DFT results

When Mo1 Ru3 in Pmm2 is calculated with DFT (r2SCAN), the minimum Ru–Ru interatomic distance is 2.66 Å and the minimum Mo–Ru interatomic distance is 2.68 Å.
We ran DFT (r2SCAN) on La3 Pd1 Zn2 in P4/mmm and found that its minimum La–Pd interatomic distance is 3.19 Å and its minimum La–Zn interatomic distance is 3.22 Å.
We ran r2SCAN+rVV10 on Au2 Hf1 Te3 in C2/m and found that its minimum Au–Te interatomic distance is 2.65 Å and its minimum Hf–Te interatomic distance is 2.89 Å.
We ran DFT (r2SCAN) on tetragonal BaNi₂P₄ and found that its minimum Ni–P interatomic distance is 2.21 Å and its minimum Ba–P interatomic distance is 3.28 Å.
When H1 K1 S3 in P2₁ is calculated with DFT (r2SCAN), the minimum H–S interatomic distance is 1.41 Å, the minimum S–S interatomic distance is 2.06 Å and the minimum K–S interatomic distance is 3.18 Å.
When calcium stannate (CaSnO₃) in R3̄c is calculated with DFT (r2SCAN), the minimum Sn–O interatomic distance is 2.05 Å and the minimum Ca–O interatomic distance is 2.30 Å.
When Cu1 Pd8 Sr3 in R3m is calculated with DFT (r2SCAN), the minimum Pd–Cu interatomic distance is 2.66 Å, the minimum Pd–Pd interatomic distance is 2.69 Å and the minimum Sr–Pd interatomic distance is 3.04 Å.
We ran r2SCAN+U on triuranium octaoxide (U₃O₈) in Ama2 and found that its minimum U–O interatomic distance is 1.95 Å.
When Ge13 Os4 Sm3 in Pm3̄n is calculated with DFT (r2SCAN), the minimum Os–Ge interatomic distance is 2.50 Å, the minimum Ge–Ge interatomic distance is 2.62 Å and the minimum Sm–Os interatomic distance is 3.21 Å.
When Ce1 K1 Mo2 O8 in P3̄m1 is calculated with r2SCAN+U, the minimum Mo–O interatomic distance is 1.72 Å, the minimum Ce–O interatomic distance is 2.37 Å and the minimum K–O interatomic distance is 2.87 Å.
When Cs1 I6 Sc1 Tl2 in R3 is calculated with r2SCAN+rVV10, the minimum Sc–I interatomic distance is 2.89 Å, the minimum Tl–I interatomic distance is 3.38 Å and the minimum Cs–I interatomic distance is 3.70 Å.
We ran DFT (r2SCAN) on Cu2 Ni5 Zn2 in P1̄ and found that its minimum Ni–Ni interatomic distance is 2.46 Å, its minimum Cu–Cu interatomic distance is 2.47 Å and its minimum Zn–Zn interatomic distance is 2.50 Å.
When V5WSi2 in P-4m2 is calculated with DFT (r2SCAN), the minimum V–V interatomic distance is 2.32 Å, the minimum V–W interatomic distance is 2.40 Å and the minimum V–Si interatomic distance is 2.61 Å.
When B2 Cr1 Nb1 in Amm2 is calculated with DFT (r2SCAN), the minimum B–B interatomic distance is 1.80 Å, the minimum Cr–B interatomic distance is 2.24 Å and the minimum Nb–B interatomic distance is 2.33 Å.
We ran DFT (r2SCAN) on Al4 La1 Sr1 in F4̄3m and found that its minimum Al–Al interatomic distance is 2.88 Å, its minimum La–Al interatomic distance is 3.39 Å and its minimum Sr–Al interatomic distance is 3.39 Å.
When Sc5 Si2 Sn2 in Cmce is calculated with DFT (r2SCAN), the minimum Si–Si interatomic distance is 2.63 Å, the minimum Sc–Si interatomic distance is 2.75 Å and the minimum Sc–Sn interatomic distance is 2.93 Å.